First-principles data

RPBE on rescaled r2SCAN geometries predicts that interstitial H in Mo$_{3}$Al (No. 223) (at 1 bar H$_{2}$, assuming no compound formation) (remark: not checked against measurements) has a log10 of the hydrogen solubility (atoms per host atom) at 100 °C of -11.6, a log10 of the hydrogen solubility (atoms per host atom) at 400 °C of -7.8 and a log10 of the hydrogen solubility (atoms per host atom) at 800 °C of -6.0.
RPBE on rescaled r2SCAN geometries predicts that interstitial H in MoP (No. 187) (at 1 bar H$_{2}$, assuming no compound formation) (remark: not checked against measurements) has a log10 of the hydrogen solubility (atoms per host atom) at 100 °C of -13.2, a log10 of the hydrogen solubility (atoms per host atom) at 400 °C of -9.0 and a log10 of the hydrogen solubility (atoms per host atom) at 800 °C of -7.0.